crystal	space group	system	theory	a-axis lattice constant [Å]	avg. dopant–NN distance (4 neighbors) [Å]	volume change per atom [%]
AgInSn	F-43m	Cd substituting for In, 1 in 8	r2SCAN	6.655	2.886	-0.589